Simulation summary

| compound | symmetry | system | method | remark | result |
|---|---|---|---|---|---|
| wet-etch reaction in which HF₂⁻(aq) breaks the Si-Si bond of silicon native oxide modeled as a SiH(OSiH₃)₂-SiH₃ cluster | - | 3 additional explicit water molecules, 1 M etchant, associative mechanism | LC-ωPBE-D3(BJ)/SMD//B3LYP-D4 | this method missed its lab check; no saddle was found, so a constrained structure stands in for it | Gibbs free energy difference ΔG at 25 °C of transition state 1 (Si-F formation accompanied by H transfer) with respect to the sum of the isolated reactants 55.1 kJ/mol; ΔG(separated reactants → TS2) for Si–Si bond cleavage at 25 °C 80.3 kJ/mol |
| wurtzite ZnO with Cd on 25% of the cation sites | - | stress-free, one quasi-random Zn36Cd12O48 cell, single domain | GGA-PBEsol | the same calculation in r2SCAN+rVV10 missed its lab check; the gap is narrow, which makes responses unsure | d33 16.9 pm/V; d31 -8.2 pm/V; d15 -17.2 pm/V; piezoelectric strain coefficient d33,f of a laterally clamped film, along c 7.47 pm/V |
| gaseous W(NEt2)5 | - | - | PBE0-D3(BJ) | - | μ 0.37 D; E_HOMO -4.10 eV; theoretical HOMO–LUMO gap 3.21 eV; zero point energy 1835.3 kJ/mol; standard molar entropy at 298 K 884 J/(mol K); harmonic wavenumber of the strongest infrared band 1042 cm⁻¹ |
| zinc-blende GaAs | F-43m | interstitial As, charge 0, spin 1/2, about Cs symmetry, nucleus: Ga with 4 As at 2.35 to 2.50 Å, 2.35 Å from the atom with the most spin | r2SCAN on HSE06 geometries | - | integrated spin magnetization in the atom's Voronoi volume 0.009 electrons |
| CrB-type ZrAl | No. 63 | - | r2SCAN + SOC | not checked against measurements | ballistic conductance per unit area across the (111) plane 0.700 ×10¹⁵ S/m²; average Sharvin conductance per unit area over all plane orientations 0.575 ×10¹⁵ S/m² |
| amorphous HfO₂ with 6.7 OH/nm² | - | reaction O-H* + ZrCp(NMe2)3 → O-Zr(C5H5)(NMe2)2* + HNMe2 (first ligand exchange), surface supercell of 1.19 nm² | r2SCAN+rVV10 | one patch of a glass that a learned potential made | R(H-N) in the transition-state geometry, new bond 1.32 Å; R(Zr-O) in the transition-state geometry, new bond 2.09 Å; TS bond length of the O–H bond that is cleaved 1.18 Å; TS bond length of the Zr–N bond that is cleaved 2.30 Å; lower bound on ν‡ (imaginary mode, absolute value) 774 cm⁻¹ |
| removal of NO from gaseous Rh(CO)₃(NO) to leave Rh(CO)₃ | - | - | ωB97M-V//ωB97X-D3(BJ) | not checked against measurements; far from the other functionals | D_0 1.13 eV |
| Pd₂Si | No. 189 | silicon-site vacancy, silicon site at Wyckoff position 1b | r²SCAN | the crystal distorts easily, so it may depend on the cell | relaxation volume V_rel calculated with a supercell of 180 lattice sites -8.2 Å³; minimum distance between the vacant lattice site and Pd 2.35 Å |
| NH₂/NH-terminated β-Si₃N₄(0001) (6.0 NH₂ nm⁻², 6.0 NH nm⁻²) | - | band of the rock of NH2 bonded to Si (2 modes per cell) at the reacting site before the step N-H* + Si(nPr)Cl3 → N-Si(nPr)Cl2* + HCl, simulation cell of 1.5 nm² | r2SCAN+rVV10 | such values missed their lab check in r2SCAN+rVV10; less sure, as it couples to atoms that were held | harmonic wavenumber of the lowest mode in the band 850 cm⁻¹; max. harmonic freq. in the band 856 cm⁻¹ |
| HfZrO₄ | No. 7 | carbon on the oxygen site, polar orthorhombic phase, Hf and Zr in alternate (001) planes, charge +1, spin 1/2, on the O site with 2 Hf and 2 Zr at a mean 2.19 Å, about C1 symmetry, nucleus: C with 1 O at 1.43 Å, 2 Zr at 2.23 to 2.26 Å and 2 Hf at 2.36 to 2.53 Å, part of the defect and with the most spin | PBEsol on HSE06 geometries | this charge is never the stable one | ¹³C isotropic hyperfine parameter a_iso 43.4 MHz; ¹³C anisotropic hyperfine parameter b (A∥ = a + 2b) 55.5 MHz; integrated spin magnetization in the atom's Voronoi volume 0.581 electrons |
| the reaction BF3* → BF2* + F* on Ir(111) | - | - | harmonic transition-state theory on rev-vdW-DF2 | this method missed its lab check on barriers | 200 °C forward rate constant, log10(k/s⁻¹) 3.0; 300 °C forward rate constant, log10(k/s⁻¹) 4.4; 400 °C forward rate constant, log10(k/s⁻¹) 5.4; log10 of the reverse rate coefficient in s⁻¹ per surface site at 300 °C, for unit coverages of the reacting species 12.1; log10 of the reaction probability per gas-surface collision at 300 °C -8.6 |
| amorphous indium zinc oxide (In:Zn = 1:3 in atomic ratio) with interstitial hydrogen | - | S4 (153-atom structural model) | HISS + transition-state theory with r2SCAN prefactors | a learned potential made the glass; the activation energy is too high, to judge by measurements; the highest saddle's energy is only estimated | log10 of the defect diffusion coefficient in cm²/s for charge state +1 at 100 °C -15.8; log10 of the defect diffusion coefficient in cm²/s for charge state +1 at 200 °C -12.6; log10 of the defect diffusion coefficient in cm²/s for charge state +1 at 300 °C -10.6; log10 of the defect diffusion coefficient in cm²/s for charge state +1 at 400 °C -9.1 |
| TiN(111), with a full layer of O in the places of the next N, and H on one O in three | - | Ru atom (bonded to 4 O) of intact adsorbed RuO4, coverage 1.08 per nm² | PBEsol ΔSCF on r2SCAN+rVV10 geometries | not checked against measurements; an idealized termination; partly dissociated, with a bond stretched by over 18%; a bond of the surface opens; less sure for a transition metal in a compound | Ru 3d5/2 BE shift from Ru with 4 bonded O neighbors in RuO₄ vapor (WF of the adsorbate-free surface added) -9.84 eV |
| amorphous SiO₂ with 4.1 OH groups/nm² | - | N atom (in C8H18MoN2; bonded to C and Mo; one of 2 alike) of the adsorbed product of the step O-H* + O-Mo(NtBu)2(NMe2)* → (O)2Mo(NtBu)2* + HNMe2 (earlier: Mo(NtBu)2(NMe2)2 binds at O-H and loses NMe2 as HNMe2), 0.69 nm⁻² coverage | HSE06 ΔSCF on r2SCAN+rVV10 geometries | its lab check passed, but had no case like this; one small patch, and a learned potential made the glass; the surface is metastable, as it has a lower form; the product may have lower forms | N 1s binding energy (referenced to the vacuum level of the adsorbate-free surface, calibrated to one measured line) 403.34 eV |
| elementary step cyclo[CH(O)CHCHCHCH]* → cyclo[CCHCH(O)CHCH]* + H* on the Ru(101̄1) surface | - | - | harmonic transition-state theory on rev-vdW-DF2 | this method missed its lab check on barriers | 200 °C forward rate constant, log10(k/s⁻¹) 8.2; 300 °C forward rate constant, log10(k/s⁻¹) 9.1; 400 °C forward rate constant, log10(k/s⁻¹) 9.7; log10 of the reverse rate coefficient in s⁻¹ per surface site at 300 °C, for unit coverages of the reacting species 7.4 |
| InGaZnO₄ in the amorphous state | - | O atom (bonded to 3 In and 1 Zn; 2.64 Å from the defect) at an O vacancy (charge 0; the missing O was bonded to 3 In and 1 Zn; nearest metals Zn at 1.6 Å, In at 2.0 Å, In at 2.3 Å, In at 2.5 Å and Zn at 3.0 Å) | LAK on r2SCAN geometries | such values missed their lab check; a learned potential made the glass | C_Q (e²qQ/h) of ¹⁷O 1.57 MHz |
| reaction Rh(MeCp)(chd)* → Rh(chd)* + (MeCp)* on Rh(211) | - | chd: 1,3-cyclohexadiene | rev-vdW-DF2 | this method missed its lab check; no saddle, as the path falls straight to the products | barrier along the proposed path, relative to the adsorbed reactant 0.12 eV; apparent barrier along the proposed path, referenced to the gas-phase reactant -3.03 eV |
| gas-phase ion-pair formation e⁻ + Rh(acac)(cod) → Rh(cod)⁺ + acac⁻ + e⁻ | - | acac: acetylacetonato, cod: 1,5-cyclooctadiene | r2SCAN-D4//ωB97X-D3(BJ) | not checked against measurements | Eth (thermochemical, 0 K) 7.62 eV |
| MoF₆ on clean Co(0001) | - | not dissociated, surface concentration 1.19E14 cm-2 | vdW-DF2 | at best metastable, as a reacted form is lower in r2SCAN+rVV10 | shortest F_ads–Co_surf bond distance 2.08 Å |
| single Pt atom adsorbed on a suspended 2H-MoTe₂ monolayer | - | - | rev-vdW-DF2 | - | favoured charge state q for EF in the middle of the gap 0.00 e |
| wurtzite GaN | - | pair made of arsenic on the nitrogen site and fluorine on the nitrogen site, charge 0, atom: F with 3 Ga at 1.92 to 2.46 Å, part of the defect | HSE06 ΔSCF on r2SCAN geometries | such values missed their lab check, which had only other elements | F 1s XPS chemical shift vs. F on the N site (q = +2) -1.86 eV |
| complexation equilibrium [Sn(H₂O)₅]²⁺ + H₂PO₄⁻ ⇌ [Sn(H₂PO₄)(H₂O)₄]⁺ + H₂O in water | - | ligand, in any protonation state: phosphate | PBE0-D3(BJ)/SMD//B3LYP-D4 with 12 explicit outer waters | the same calculation in ωB97M-V/SMD missed its lab check; the method's mean absolute error on like measurements is 2.2 log units | log10 K_assoc at T = 25 °C 0.4 |
| gaseous C3F8 | - | name: octafluoropropane | r2SCAN-D4//ωB97X-D3(BJ) | not checked against measurements; the ion is at best metastable | electron affinity (adiabatic, anion much stretched) 0.11 eV; VDE at the anion's greatly elongated equilibrium geometry 2.96 eV |
| charge-compensated Y/Ti co-doped polar orthorhombic ZrO₂ (Pca2_1) with Y on 12.5% and Ti on 6.25% of cation sites and vacancies on 3.12% of O sites | - | zero stress, one Zr₂₆Y₄Ti₂O₆₂ special quasirandom structure (SQS) | r2SCAN+rVV10 | the polar phase is strongly distorted | effective coordination of Y atoms 6.9; mean bond length at Y sites 2.287 Å; effective coordination of Zr atoms 6.6; mean bond length at Zr sites 2.143 Å; effective coordination of Ti atoms 5.3; mean bond length at Ti sites 1.955 Å |
| Ru(0001)/a-SiO₂/Ru(0001) (+1.1 O/nm²) | - | Ru atom (bonded to 1 F at 2.42 Å and 9 Ru at 2.57 to 2.77 Å; bonded to the added F; in the electrode's outer plane) at F on O's site (2.4 Å into the amorphous SiO2 from the electrode's outer plane) in a stack | r2SCAN ΔSCF | atoms' shifts narrowly missed their lab check; one small model of the interface | Ru 3d core-level shift (CLS) referenced to the same atom in the defect-free cell -0.34 eV |
| (Sc, Ta) co-doped monoclinic ZrO₂ (P21/c) with 6.25% Sc and 6.25% Ta on the cation sites | - | zero stress, one Zr₂₈Sc₂Ta₂O₆₄ special quasirandom structure (SQS) | GGA-PBEsol | - | one third of the trace of the static dielectric tensor at fixed strain 20.9; lowest principal static dielectric constant at constant strain 17.0; intermediate principal static dielectric constant at constant strain 21.9; largest eigenvalue of the static dielectric tensor at fixed strain 23.9 |
| Σ9 (114)[1-10] symmetric tilt grain boundary in rock-salt MgO | - | - | HSE | not checked against measurements | W_sep 2.18 J m⁻² |
| single gas-phase pair of neutral Cl and Kr atoms | - | lowest state found, classical two-body scattering using the repulsive portion of V(R), COM collision energy | scalar-relativistic CCSD(T) | not checked against measurements | diffusion cross-section Q⁽¹⁾ at E = 100 eV 4.11 Å²; diffusion cross-section Q⁽¹⁾ at E = 300 eV 2.40 Å²; diffusion cross-section Q⁽¹⁾ at E = 1000 eV 1.14 Å² |
| bare RuAl(110) surface | - | C atom (bonded to H and 2 C, and to Ru of the surface; one of 2 alike) of intact adsorbed pyrrole, 1.00 nm⁻² coverage | RPBE ΔSCF on r2SCAN+rVV10 geometries | its lab check passed, but had no case like this | EB(C 1s) (EF = 0, calibrated to one experimental line) 284.15 eV |
| α-Al₂O₃(0001) (hydroxylated, bridging OH: 15.3 nm⁻²) | - | band of the O-H stretch of OH bonded to two Al (the lower in wavenumber of 2 such; one mode per cell) at the reacting site before the step O-H* + SiMe2(NMe2)2 → O-SiMe2(NMe2)* + HNMe2, simulation cell of 1.4 nm² | GGA-PBEsol | not checked against measurements | infrared intensity I⊥ (per cell, field perpendicular to the surface plane) 6.8 km/mol |
| Ti₂CN | No. 141 | silicon interstitial migration, ordered alloy | RPBE on r2SCAN geometries | not checked against measurements | migration energy along [100] 1.42 eV; 3D migration barrier 2.49 eV; solution energy at the highest saddle point, relative to bulk Si 7.95 eV |
| gas-phase dissociative ionization e⁻ + BMe2(O2CH) → BMe(O2CH) + CH3⁺ + 2 e⁻ | - | - | r2SCAN-D4//ωB97X-D3(BJ) | not checked against measurements | Eth (thermochemical, 0 K) 13.32 eV |